Calculations on tetragonal intermetallic NbNi<sub>2</sub>Cu in No. 139 with r2SCAN yield a B<sub>0</sub> of 212 GPa.
Calculations on orthorhombic intermetallic LaNi in No. 63 with r2SCAN yield a shear modulus G of 13 GPa and a tensile modulus of 37 GPa.
Calculations on cubic hafnium titanium nitride (Hf<sub>2</sub>Ti<sub>6</sub>N<sub>7</sub>) in No. 225 with r2SCAN yield a magnetic moment per atom of 0.0 μ_B/atom.
With band alignment (HSE06, as a correction to r2SCAN+rVV10), we obtain for the rhombohedral N<sub>2</sub>H<sub>8</sub>ThW<sub>6</sub>S<sub>20</sub>Br<sub>14</sub>(0001) surface in No. 148 (against: water) a HSE06 driving force for photocatalytic H₂ evolution at pH 7 of 1.92 eV, a depth of the valence band edge below the water oxidation level at pH 7 with the HSE06 hybrid functional of -0.06 eV and a HSE06 minimum band-edge margin for overall water splitting at neutral pH of -0.06 eV.
With r2SCAN, we obtain for tetragonal ZnCuNaSiS<sub>4</sub> in No. 82 a V/N of 20 Å3/atom.
With r2SCAN, we obtain for the (0001) surface of hexagonal lead hafnium nitride (PbHf<sub>3</sub>N<sub>2</sub>) in No. 194 a surface energy σ of 1.1 J/m².
Calculations on the (011) surface of Pd6Ge2Te in Pnma with RPBE yield a RPBE ΔE<sub>ads</sub>(*H) of -0.04 eV.
With r2SCAN, we obtain for the (103) surface of triclinic zinc tantalum oxide (Zn<sub>3</sub>Ta<sub>4</sub>O<sub>13</sub>) in No. 2 a surface energy σ of 1.2 J/m².
With r2SCAN+rVV10, we obtain for triclinic Hf<sub>3</sub>TiGe<sub>7</sub>TcF<sub>32</sub> in No. 1 a mass per unit volume of 4.70 g cm⁻³, a decomposition energy (negative if stable) of 96 meV atom⁻¹ and a cohesion energy of 4.96 eV atom⁻¹.
Calculations on cubic lanthanum platinum oxide (La<sub>4</sub>Pt<sub>6</sub>O<sub>19</sub>) in No. 197 with r2SCAN yield a mass per unit volume of 9.05 g cm⁻³, a decomposition energy (negative if stable) of -15 meV atom⁻¹, a cohesion energy of 5.36 eV atom⁻¹ and a total DOS at the Fermi energy of 0.33 per eV per atom.
With r2SCAN, we obtain for Al5O6(AsO4) in Pmn21 a V/N of 12 Å3/atom.
With PBEsol, we obtain for the (110) surface of tetragonal titanium iridium oxide (Ti<sub>2</sub>IrO<sub>6</sub>) in No. 136 a work function φ of 6.1 eV.
Calculations on LiAl2AsS2(116) in I-4m2, No. 119 with r2SCAN+rVV10 yield a surface energy σ of 0.8 J/m².
With r2SCAN, we obtain for cubic TiSi<sub>15</sub>C<sub>16</sub> in No. 217 a V/N of 10 Å3/atom.
With r2SCAN+rVV10, we obtain for the cubic K<sub>3</sub>SbO<sub>3</sub>(110) surface in No. 198 a surface energy σ of 0.4 J/m².
Calculations on monoclinic Nb<sub>3</sub>VO<sub>22</sub>S<sub>4</sub> in No. 3 with r2SCAN+rVV10 yield a mass per unit volume of 3.55 g cm⁻³, a decomposition energy (negative if stable) of 18 meV atom⁻¹ and a cohesion energy of 5.37 eV atom⁻¹.
With r2SCAN+U, we obtain for rhombohedral WTeO<sub>6</sub> in No. 148 a shear modulus G of 110 GPa and a tensile modulus of 229 GPa.
Calculations on cubic intermetallic NbFeRuAl in No. 216 with r2SCAN yield a heat of formation of -0.5 eV atom⁻¹.
Calculations on Mn2Co8Ru10B in R-3m with r2SCAN yield a heat of formation of 0.2 eV atom⁻¹.
With HSE06, we obtain for rhombohedral PtPdCd<sub>2</sub>Sm<sub>4</sub>O<sub>12</sub> in No. 146 (remark: 4f levels left out) a theoretical band gap of 2.9 eV.
Calculations on Ca3BeV12O32 in P1 with r2SCAN+U yield a mass per unit volume of 3.26 g cm⁻³ and a decomposition energy (negative if stable) of 44 meV atom⁻¹.
With r2SCAN, we obtain for the (001) surface of tetragonal yttrium bismuth nitride (Y<sub>7</sub>BiN<sub>7</sub>) in No. 123 a work function φ of 3.8 eV.
With the study of a defect (r2SCAN, along one configuration coordinate), we obtain for Ti-site Al in orthorhombic Ti<sub>3</sub>O<sub>3</sub>N<sub>2</sub> in No. 63 a HR factor of the defect of 10.8 and a room-temperature linewidth of the acceptor emission band of 0.57 eV.
Calculations on trigonal cesium bismuth telluride (CsBiTe<sub>2</sub>) in No. 164 with r2SCAN+rVV10 yield a mass per unit volume of 6.10 g cm⁻³, a decomposition energy (negative if stable) of 12 meV atom⁻¹ and a cohesion energy of 2.81 eV atom⁻¹.